{"formula": "Cu2Sb2S5", "case": "Ti replacing Sb (Ti_Sb) in a sheet, site fraction 1/8", "xc": "r2SCAN meta-GGA", "remark": "doubtful: the cells may differ in a second way, such as a distortion that only some of them made, so their differences needn't come from the stated change", "density of states within about 0.4 eV of the Fermi energy [states/eV per atom]": 0.495}
{"formula": "V2CS", "sg": "P63/mmc", "case": "Cr substituting for V, 1 in 16", "xc": "r2SCAN meta-GGA", "remark": "doubtful: it includes the strain energy of another functional's geometry", "substitution energy [eV]": 1.20}
{"formula": "Sc2In3GaN6", "sg": "No. 12", "case": "(100)-oriented surface, 4.8 Å thick film", "xc": "EV93", "remark": "doubtful", "work function Φ [eV]": 3.39}
{"formula": "AgGeSiP3", "sg": "No. 8", "xc": "r2SCAN meta-GGA", "density of states within about 0.2 eV of the Fermi energy [states/eV per atom]": 0.052}
{"formula": "TiNbMo", "sg": "No. 156", "case": "(11-20)-oriented surface, 8.9 Å thick film", "xc": "HSE06 hybrid DFT", "computed band-gap energy [eV]": 0.00}
{"formula": "cubic Laves phase LaAl2", "sg": "Fd-3m", "case": "Sn substituting for Al, 1 in 32", "xc": "r2SCAN+SOC", "density of states within about 0.4 eV of the Fermi energy [states/eV per atom]": 0.507}
{"formula": "LaOH", "sg": "F-43m", "case": "(110) surface, 7.9 Å film", "xc": "r2SCAN+rVV10", "CBM depth below vacuum [eV]": 0.97}
{"formula": "CoPt5", "sg": "No. 189", "case": "(10-10)-oriented surface, 4.1 Å thick film", "xc": "HSE06 hybrid DFT", "work function Φ [eV]": 5.03}
{"formula": "Au7Ag2", "sg": "No. 162", "case": "(0001)-oriented surface, 14.2 Å thick film", "xc": "r2SCAN meta-GGA", "E_surf [J/m²]": 0.80}
{"formula": "Ti6BSb2", "sg": "No. 189", "xc": "r2SCAN meta-GGA", "density of states within about 0.4 eV of the Fermi energy [states/eV per atom]": 0.575}
{"formula": "Cs2K2HgAs2", "sg": "No. 166", "case": "neutral K vacancy (V_K), 28-atom cell, chemical potentials of the pure elements", "xc": "DFT (PBEsol)", "remark": "doubtful", "formation energy E_f [eV]": 1.58}
{"formula": "ScSbTe", "sg": "No. 139", "case": "(100)-oriented surface, 8.3 Å thick film", "xc": "DFT (PBEsol)", "E_surf [J/m²]": 0.65}